First-principles data

| Compound | Space group | Case | Method | Remark | Result |
|---|---|---|---|---|---|
| Co3Ni5 | Pmm2 | - | SevenNet-0 (machine-learned potential) | - | volume 10.9 Å³ per atom |
| Sr2SnPtO6 | Fm-3m | - | r2SCAN | doubtful: two programs disagree under PBEsol | refractive index at 589 nm 2.426 |
| SrZrTi2O7 | C2 | - | optB86b-vdW | doubtful | hole mass (harmonic mean over directions) 3.359 m_e |
| Co2AlGa2 | P-3m1 | - | r2SCAN | - | density of states within about 0.2 eV of the Fermi level 0.771 states/eV per atom; shear modulus (Hill average) 80.30 GPa; Young's modulus (Hill average) 205.4 GPa; elastic constant C11 262.7 GPa; elastic constant C12 106.5 GPa; elastic constant C13 77.17 GPa |
| Mg3Y3ZnSi2 | P-62m | - | r2SCAN | - | density of states within about 0.2 eV of the Fermi level 0.475 states/eV per atom |
| 1T-platinum diselenide | - | strained +5.4% in shear between [1-100] and [11-20] | LDA | - | density of states within about 0.2 eV of the Fermi level 0.241 states/eV per atom; mean Fermi velocity 3.935 10⁵ m/s |
| C10H10O4S2 | P-1 | - | HSE06+D3 | - | theoretical smallest direct gap 4.086 eV; hole mass (harmonic mean over directions) 1.678 m_e |
| In2Al4As5Sb | P3m1 | - | HSE06 | - | volume 25.7 Å³ per atom |
| NbWMn4 | P-3m1 | +2% biaxial strain parallel to (0001) | PBEsol | doubtful: the average over energy may be far from the value at the Fermi level itself, and can even change the other way | density of states within about 0.4 eV of the Fermi level 1.418 states/eV per atom |
| AgGaCl3Br | P1 | - | r2SCAN | - | lowest optical phonon at the zone centre (negative if imaginary) 26.30 cm⁻¹ |
| alpha-copper gallium oxide | - | - | GLLB-SC | doubtful | hole mass (harmonic mean over directions) 2.629 m_e |
| Cs2HfClBr5 | I4mm | - | PBEsol | - | elastic constant C33 17.33 GPa; elastic constant C44 7.51 GPa; Poisson's ratio (Hill average) 0.265; longitudinal speed of sound in a polycrystal 2.021 km/s; transverse speed of sound in a polycrystal 1.144 km/s; elastic Debye temperature 116.5 K |
| In6Al2O | Fm-3m | - | MACE-MPA-0 (machine-learned potential) | - | volume 23.5 Å³ per atom |
| In2Si | Fm-3m | - | SCAN | - | mean Fermi velocity 9.046 10⁵ m/s |
| FeSi5 | I4/mcm | -3% biaxial strain parallel to (001) | PBEsol+DMFT | - | largest lasting moment of a d shell in the paramagnet 0.116 μB; largest instantaneous moment of a d shell 1.582 μB; mass enhancement of the quasiparticles 1.089 |
| NiCuIr | Imma | at a pressure of 4.5 GPa | AM05 | - | density of states within about 0.2 eV of the Fermi level 1.585 states/eV per atom; spin polarisation near the Fermi level -5.62 %; largest spin moment on one atom 0.260 μB |
| HfZr3STe7 | P3m1 | at 6 GPa | r²SCAN+rVV10 | - | density of states within about 0.4 eV of the Fermi level 0.289 states/eV per atom |
| La3RuGa | Fmmm | - | PBEsol | - | density of states within about 0.2 eV of the Fermi level 0.746 states/eV per atom |
| MnPtNi2 | P4/mmm | - | r2SCAN | - | density of states within about 0.2 eV of the Fermi level 0.533 states/eV per atom; mean Fermi velocity 4.742 10⁵ m/s; spin polarisation near the Fermi level -22.83 %; largest spin moment on one atom 3.814 μB |
| SrZrSb2 | R-3m | - | revTPSS | - | density of states within about 0.2 eV of the Fermi level 0.240 states/eV per atom; mean Fermi velocity 5.746 10⁵ m/s |
| Hf2TiMo9 | Immm | - | HSE06 | - | volume 16.2 Å³ per atom |
| Ni2AuIn4 | R-3m | - | r2SCAN | - | volume 19.7 Å³ per atom |
| Ba2SrCu3As3 | R32 | uniaxial strain ∥ [11-20]: -0.5% | PET-OMat-S (machine-learned potential) | - | volume 24.7 Å³ per atom |
| Hg2Ge2SeO | P21/m | - | TASK | - | theoretical band gap 0.72 eV |